Within DFT (PBEsol), ordered In0.25Ga0.25Al0.5Sb [P222] is found to have a mean atomic volume of 23.9 Å³ per atom.